r2SCAN gives InP: the InP(110) surface with 1 Cl, 1 S and 2 H added, structure d870d7 an energy from the start of -1.10 eV.
PBEsol gives Si: the Si(001) surface with 1 Ge, 1 P and 3 H added, structure f356f3 an energy from the start of -0.34 eV.